Calculated properties

crystal & symmetry & system & functional & remark & result \\
\hline
Al(111)/wz-Al$_{0.67}$Sc$_{0.33}$N(0001)/Al(111) heterostructure under short-circuit conditions & - & 8 cation planes thick, ordered alloy with zigzag chains of the rarer cation, fcc Al strained to fit the film, abrupt single-domain model, with 1/3 N removed for each outermost cation at its top interface & LDA on r2SCAN+rVV10 geometries & not checked against measurements; an electrode reconstructed & energy difference between the polarities (polarized up minus down) 0.22 J/m² \\
wurtzite AlN containing 16.7 at.% boron relative to total cations & - & (0001) film, -1% biaxial strain, one Al$_{40}$B$_8$N$_{48}$ SQS, single-domain & r2SCAN+rVV10 & - & clamped-ion elastic constant C33 536 GPa \\
slab model of the monoclinic HfO$_2$ (-111) surface (P21/c, free-standing, 5 cation layers) & - & NH$_3$ coverage of 3 per 44 Å² on each side & r2SCAN+rVV10 & not checked against measurements & effective coordination number in cation layer 1 (counted from the surface, mean of both faces) 6.7; effective coordination number in cation layer 2 (counted from the surface, mean of both faces) 6.8; effective coordination number in cation layer 3 (counted from the surface, mean of both faces) 6.7 \\
amorphous In-Ga oxide (In:Ga = 1:5) & - & Ga atom (bonded to 6 O; 3.60 Å from the defect) at interstitial H (charge -1; as H on metal; nearest metals Ga at 1.7 Å, In at 2.0 Å, Ga at 3.1 Å, Ga at 3.2 Å and Ga at 3.2 Å) & HSE06 on r2SCAN geometries & such values missed their lab check; a learned potential made the glass; usually not the lowest form at this charge; includes a lasting rearrangement of the glass & quadrupole coupling C_Q of ⁷¹Ga 11.6 MHz \\
bimolecular oxidative-addition reaction between Ru(CH$_2$CHCHCH$_2$)(CO)$_2$(g) and SiH$_2$Cl$_2$(g) producing Ru(CH$_2$CHCHCH$_2$)(SiH$_2$Cl)Cl(CO)$_2$(g) & - & - & transition-state theory with Eckart tunneling on PW6B95-D3(BJ)//ωB97X-D3(BJ) & the same calculation in ωB97M-V missed its lab check on rates; overstated, as the saddle lies below the reactants; may be far slower at low pressure & log10 of the rate constant in cm³ molecule⁻¹ s⁻¹ (100 °C, high-pressure limit) -14.7; log10 of the rate constant in cm³ molecule⁻¹ s⁻¹ (200 °C, high-pressure limit) -15.0; log10 of the rate constant in cm³ molecule⁻¹ s⁻¹ (300 °C, high-pressure limit) -15.1; log10 of the rate constant in cm³ molecule⁻¹ s⁻¹ (400 °C, high-pressure limit) -15.2 \\
gaseous MoCl6 & - & name: molybdenum hexachloride & r2SCAN-D4//ωB97X-D3(BJ) & not checked against measurements & vertical ionization energy 10.49 eV; adiabatic ionization energy (the cation is rearranged) 9.54 eV; vertical electron affinity 4.10 eV; adiabatic electron affinity 4.42 eV; anion vertical detachment energy 4.36 eV \\
gas-phase dissociative ionization e⁻ + SnCl3(StBu) → SnCl3⁺ + StBu + 2 e⁻ & - & - & PBE0-D3(BJ)//ωB97X-D3(BJ) & not checked against measurements & thermochemical threshold energy at 0 K 11.48 eV \\
amorphous In-Ga-Zn oxide (In:Ga:Zn = 1:3:2) & - & Ga atom (neighbours O at 1.83, 1.93, 1.95 and 2.01 Å; H at 1.81 Å; nearest metal Zn at 2.89 Å; 1.81 Å from the defect) at an O vacancy holding two H (charge +2; as one H on metal and a hydroxyl; the missing O was bonded to 2 In and 1 Ga; nearest metals Ga at 1.9 Å, In at 2.1 Å, In at 2.2 Å, Ga at 3.2 Å and Ga at 3.2 Å) & LAK on r2SCAN geometries & such values missed their lab check; a learned potential made the glass & quadrupole coupling C_Q of ⁷¹Ga 7.3 MHz; field-gradient asymmetry η 0.69 \\
non-crystalline In–Ga–Zn oxide with [In]:[Ga]:[Zn] = 2:1:1 & - & O atom (bonded to 3 In; to 4 In without the defect; 2.96 Å from the defect) at interstitial H (charge -1; as a hydroxyl; nearest metals In at 2.6 Å, In at 2.6 Å, Ga at 2.6 Å, In at 3.0 Å and In at 3.1 Å) & LAK on r2SCAN geometries & such values missed their lab check; a learned potential made the glass; it may ionize in a larger cell; metals trap two of the electrons, and in HSE06 such forms are almost never as stable as charge +1; includes a lasting rearrangement of the glass & quadrupole coupling C_Q of ¹⁷O 4.23 MHz \\
CF$_4$ on Si(111) whose top Si atoms each carry one H & - & non-dissociative adsorption, θ = 0.87 nm⁻² & RPBE-D3//r2SCAN+rVV10 & not checked against measurements & adsorption energy (negative if bound) -0.09 eV \\
alpha-quartz SiO$_2$ & P3$_2$21 & C$_{\mathrm{O}}$–Zr$_{\mathrm{Si}}$ complex, charge state +2 & r2SCAN & - & Bader charge of O (one atom 1.8 Å from the defect's centre) -1.29 e; Bader charge of O (one atom 1.9 Å from the defect's centre) -1.38 e; Bader charge of O (one atom 2.1 Å from the defect's centre) -1.37 e; Bader charge of Si (one atom 2.6 Å from the defect's centre) 3.11 e; Bader charge of O (one atom 2.7 Å from the defect's centre) -1.61 e; Bader charge of O (mean over 4 atoms 3.4 Å from the defect's centre) -1.60 e \\
N-doped amorphous In-Zn-O (one N_O, In:Zn = 5:1) & - & In–O bond distances of 2.06, 2.13 and 2.24 Å at this oxygen site before the defect is introduced & r2SCAN & a learned potential made the glass; not checked against measurements, and a related check on crystals missed; the RPA puts such levels lower in energy; one site in one model; includes a lasting rearrangement of the glass; in a larger cell the conduction band may take its electrons & transition level below conduction band (+1/-1) -0.32 eV \\
vapor-phase elimination of atomic Cl from WF$_5$Cl to give WF$_5$ & - & - & B2GP-PLYP-D3(BJ)//ωB97X-D3(BJ) & not checked against measurements & bond dissociation energy at 0 K 3.32 eV \\
Ir(111) with 3.9 Cl/nm² on the terrace & - & etch step *IrCl2 + *Cl → IrCl3(g) (the Ir is an adatom, and takes Cl from the terrace), A = 1.02 nm² per surface cell & r2SCAN+rVV10 & not checked against measurements & reaction energy (to the adsorbed products, before desorption) -0.10 eV \\
a Si dangling bond (backed by two Si and one O) near the interface of HfO2/SiO2 on Si(001) & - & 0.6 Å into the Si from interface 1, the upper (001) face of Si against SiO2, total charge 0, reaction: Si-H + H′2 → Si-H′ + HH′ & HISS & one path at one site in one model; the same calculation in HSE06 missed its lab check & reaction energy (final less initial state) -0.42 eV \\
bare W(110) & - & reaction HexSH → C6H13S* + H* (by C-H scission; HexSH = hexanethiol), 1.13 nm² cell & RPBE//r2SCAN+rVV10 & not checked against measurements & reaction energy (from the separated reactants to the adsorbed products, with the surface annealed) -0.69 eV \\